First-principles data

Crystal; Space group; Case; Theory; net magnetization [μB/atom]
Fe2Sr3O4Cl2; I4/mmm; -; r2SCAN+rVV10; 0.69
GaFeI6; Cm; -; mTASK; 0.62
CoGaF6; R-3; -; LDA; 0.50
Co4TiGe3; I4/mmm; -; GGA-PBEsol; 0.34
Ir2Fe; P-3m1; 120° magnetic spiral; GGA-PBEsol; 0.00
SmKSe2; R-3m; -; r²SCAN; 1.25
Ni3CoPd2Fe2Mn4; I4mm; -; LDA; 1.99
SnVMoS6; P3m1; at 1 GPa; HSE; 0.11